Computed values

r²SCAN predicts that the (132) surface of LiFe2Ru6Al3 [Immm] has a specific surface energy of 2.4 J/m^2.

r²SCAN gives the (111) surface of La2Si2O7 [Pnma] (remark: perhaps lowered by a distortion) a specific surface energy of 1.1 J/m^2.

r2SCAN+U gives a (10-12)-oriented surface of CrYTeO6 [P-31c] a specific surface energy of 1.3 J/m^2.

r²SCAN gives a (100)-oriented surface of GaYBa2O5 [P2_1/c] a specific surface energy of 0.9 J/m^2.

r²SCAN predicts that a (015)-oriented surface of PtNiCoSi6 [Imm2] (without spin polarization) has a specific surface energy of 1.3 J/m^2.

r²SCAN predicts that a (211)-oriented surface of Ti7HfBa8O24 [I4mm] (remark: may be polar) has a specific surface energy of 1.3 J/m^2.

r2SCAN+rVV10 predicts that a (100)-oriented surface of spinel Rh2MgO4 [Fd-3m] (remark: may be polar) has a specific surface energy of 2.1 J/m^2.

r²SCAN gives a (110)-oriented surface of MoV3N4 [Fmm2] a specific surface energy of 3.0 J/m^2.

r²SCAN predicts that the (101) surface of NiAlSi [Ima2] (no spin) has a specific surface energy of 1.4 J/m^2.

r2SCAN+rVV10 predicts that a (310)-oriented surface of orthorhombic SiS2 has a specific surface energy of 0.1 J/m^2.

r²SCAN gives a (311)-oriented surface of GaPtMg2 [F-43m] (remark: perhaps lowered by a distortion) a specific surface energy of 0.7 J/m^2.

r2SCAN+rVV10 predicts that a (210)-oriented surface of CdHgTe2 [P-4m2] has a specific surface energy of 0.3 J/m^2.

r²SCAN gives a (012)-oriented surface of TiAlBiCaO6 [Pc] a specific surface energy of 1.1 J/m^2.

r²SCAN predicts that a (103)-oriented surface of MgLa2 [I4/mmm] has a specific surface energy of 0.8 J/m^2.

r2SCAN+rVV10 predicts that a (30-31)-oriented surface of NF3 [P6_3mc] has a specific surface energy of 0.1 J/m^2.

r²SCAN predicts that a (112)-oriented surface of TlBe2Pt2 [I4/mmm] has a specific surface energy of 0.3 J/m^2.

r2SCAN+rVV10 gives a (11-21)-oriented surface of PbS2 [P-3m1] a specific surface energy of 0.3 J/m^2.

r2SCAN+rVV10 predicts that a (11-23)-oriented surface of Cu3Se4 [R-3m] has a specific surface energy of 0.5 J/m^2.

r2SCAN+rVV10 predicts that a (10-2)-oriented surface of Sr3Ge2P2 [P2_1/m] has a specific surface energy of 0.7 J/m^2.

r²SCAN predicts that a (110)-oriented surface of Zn9Be2Ca [I4_1/amd] has a specific surface energy of 1.2 J/m^2.

r²SCAN gives a (111)-oriented surface of NiCoB2 [Amm2] a specific surface energy of 1.9 J/m^2.

r²SCAN predicts that a (310)-oriented surface of NbTiGdO6 [Pna2_1] has a specific surface energy of 1.1 J/m^2.

r²SCAN predicts that a (10-13)-oriented surface of hexagonal MgB2 has a specific surface energy of 2.0 J/m^2.

r2SCAN+rVV10 gives the (0001) surface of CaGa2Te2S2 [R-3m] a specific surface energy of 0.1 J/m^2.